At the BEEF-vdW level, a (110) film of Pt3Ag7 (about 9 Å thick ({111} on the underlying cubic axes), with Hg for the outermost Ag) shows a workfunction of 4.76 eV.

According to PBEsol, Cd substituting for Al (site 1 of 3) in In2Ga3Al3N8 (R3m) (16.7% Cd) (remark: doubtful: the moment doesn't fit the electron count, so bands are partly filled on this k-mesh) has a total spin magnetic moment of the cell of 0.531 Bohr magnetons and a maximum spin magnetic moment on a single atom of 0.247 Bohr magnetons.

At the PBEsol level, LaFeCoB2 (I-4m2, tetragonal) (remark: doubtful: it relaxed to a cell whose proportions differ from the given one's by over 8%) shows a Debye temperature derived from elastic moduli of 468.9 K, an elastic stiffness coefficient c11 of 308.9 GPa, an elastic stiffness coefficient c12 of 82.59 GPa, an elastic stiffness coefficient c13 of 81.27 GPa, an elastic stiffness coefficient c33 of 198.5 GPa and an elastic stiffness coefficient c44 of 52.32 GPa.

At the WC level, the (1 1 0) surface plane of AuInSb (F-43m, cubic) (4.7 Å film) shows a surface energy σ of 0.56 J/m^2.

According to HSE06, the (001) surface of ScTiNi (Pnma) (14.7 Å film) has a D(E) averaged from about 0.2 eV below to about 0.2 eV above E_F of 0.529 states/eV per atom.

At the HSE06 level, the (1 1 0) surface plane of TiNi2Cu (P4/mmm, tetragonal) (8.6 Å film) shows a D(E) averaged from about 0.2 eV below to about 0.2 eV above E_F of 0.372 states/eV per atom.

At the LDA+SOC level, a beryllium-on-aluminum substitution (Be_{Al}) in WAl12 (Im-3, cubic) (8.33% Be) shows a D(E) averaged from about 0.4 eV below to about 0.4 eV above E_F of 0.419 states/eV per atom.

According to PET-OMat-S (machine-learned potential), an iron-on-palladium substitution (Fe_{Pd}) (next to 8 Mg, 1 Ni and 5 Pd) in Mg5Pd4Ni (P4/mmm, tetragonal) (1 in 16) has a ΔE_sub of 2.57 eV.

At the PBEsol level, HfZrW4 (F-43m, cubic) shows a Poisson's ratio (Voigt–Reuss–Hill average) of 0.321, an aggregate compressional wave velocity V_P of 4.797 km/s, an isotropic aggregate V_S of 2.462 km/s and a Debye temperature derived from elastic moduli of 313.2 K.

At the PBEsol level, Sb4As2SeS2 (C2/m) shows a ΔE_f of -0.09 eV atom⁻¹.

According to PET-OMat-S (machine-learned potential), Fe2Pt3Al (Cmmm, orthorhombic) has a ΔE_f of -0.49 eV atom⁻¹.

According to SCAN, the (0 1 0) surface plane of CsH2N (P2_1/m, monoclinic) (10.4 Å film) has a VBM depth below vacuum of 3.06 eV.

According to r2SCAN, a rubidium-on-barium substitution (Rb_{Ba}) in BaZnP2O7 (barium zinc pyrophosphate) (P-1, triclinic) (1 in 4) has a cell length a of 5.317 Å, a b lattice parameter of 7.370 Å, a c-axis lattice parameter of 7.694 Å, a mean dopant–neighbour distance over the 10 closest atoms of 2.984 Å and a volume change per atom of 1.461 %.

According to PBEsol, TaAu4 (I4/m, tetragonal) has a B_0 of 198 GPa.

According to r2SCAN, the (101) surface of Zr4PtGa (P4/mcc) (6.3 Å film) has a workfunction of 3.70 eV.

At the HSE06 level, the (101) surface of MnAl (P4/mmm) (8.5 Å film) shows a net magnetization of 1.77 μB/atom.